Computed values

According to vdW-DF3-opt2, triclinic SnGeO2 (P-1) has a total magnetic moment per atom of 0.00 μ_B/atom.
According to r2SCAN+rVV10, an orthorhombic PaLiO3(010) slab (Cmcm) has an ionisation energy of 4.98 eV.